{"compound": "bare Mo(110)", "system": "Si atom (in C3H7Si; bonded to C, and to 4 Mo of the surface) of reacted Si(nPr)Cl3 (split into C3H7Si (on Mo) and 3 × Cl (on Mo)), coverage 0.89 per nm²", "method": "RPBE ΔSCF on r2SCAN+rVV10 geometries", "remark": "not checked against measurements; other products may be lower", "core-level Si 2p3/2 binding-energy shift (relative to Si bonded to C and 3 Cl in gaseous Si(nPr)Cl3, after adding the adsorbate-free surface's work function) [eV]": -5.59}